Formula & Space group & Theory & E$_{f}$ [eV/atom] \\
\hline
ordered Cs$_{0.6}$Na$_{0.4}$Cl & Immm, orthorhombic & r2SCAN+rVV10 & -2.24 \\